First-principles data

crystal, case, theory, remark, "common logarithm of the fraction of sites occupied by the intact molecule at equilibrium at 250 °C, disregarding reactions"
amorphous SiO₂ with 4.1 OH/nm², "RuO4 adsorbed on a full inhibitor layer of butanoic acid (bound by nPrCOOH + OH* → C4H7O2* + H2O; 3.4 per nm²), less one molecule per cell,, 1.45 nm² cell, gas at 10 Pa", transition-state theory on r2SCAN+rVV10, not checked against measurements; one patch of a glass that a learned potential made; the slab has a lower form; with estimated vibrations, -6.7